{"compound": "oxygen vacancy near the a-Al2O3/a-SiO2 interface", "system": "at a depth of 5.4 Å in amorphous Al2O3 from interface 2, 2-fold coordinated by Al", "method": "TASK", "remark": "one site in one model; a metastable level in HSE06; the same calculation in HSE06 missed its lab check", "transition level above valence band of amorphous Al2O3 (+1/0) [eV]": 3.12}